| Crystal | Symmetry | System | Theory | Remark | ΔE<sub>f</sub> [eV atom⁻¹] |
|---|---|---|---|---|---|
| Sr2HfZrO6 | C2/m | - | DFT (PBEsol) | doubtful: it includes the strain energy of another functional's geometry | -3.45 |
| GeHf<sub>2</sub>O<sub>8</sub>Si | I-4 | - | MACE-MPA-0 (machine-learned potential) | - | -3.03 |
| Sn3GeTe3SSe4 | - | sheet | PET-OMat-S (machine-learned potential) | - | -0.17 |
| In3AlGa2Se6 | Cm | - | r²SCAN+rVV10 | doubtful: it relaxed to a cell whose proportions differ from the given one's by over 8% | -0.62 |
| BaSrTi<sub>2</sub>O<sub>6</sub> (BST50) | I4mm | - | MACE-MPA-0 (machine-learned potential) | - | -3.26 |
| Mg<sub>4</sub>Na<sub>4</sub>PSb<sub>3</sub> | Cm | - | MACE-MPA-0 (machine-learned potential) | - | -0.36 |
| GeHfO<sub>8</sub>SiZr | I-4m2 | - | SevenNet-l3i5+D3(BJ) (machine-learned potential) | - | -2.90 |
| Fe2PtPd | I4/mmm | - | DFT (PBEsol) | - | -0.13 |
| Sn<sub>2</sub>Ta<sub>3</sub>Zr<sub>3</sub> | Pmm2 | - | LAK | doubtful: it includes the strain energy of another functional's geometry | -0.04 |
| MoReS<sub>4</sub> | Pmma | - | DFT-LDA | doubtful: it includes the strain energy of another functional's geometry | -0.79 |
| Co<sub>2</sub>PSbZr<sub>2</sub> | R3m | - | DFT (PBEsol) | doubtful: it includes the strain energy of another functional's geometry | -0.90 |
| InVO4 | Cmcm | - | r2SCAN meta-GGA | doubtful: it includes the strain energy of another functional's geometry | -2.30 |
| Ta2CSe | Imm2 | - | PET-OMat-S (machine-learned potential) | - | -0.31 |
| Cd<sub>2</sub>Mg<sub>4</sub>SSe<sub>2</sub>Te<sub>3</sub> | Cm | - | DFT (PBE) | - | -0.87 |
| TaWO4 | Cmmm | - | revTPSS | - | -2.11 |
| Ge<sub>2</sub>Si<sub>2</sub>TaTi | F222 | - | MACE-MPA-0 (machine-learned potential) | - | -0.40 |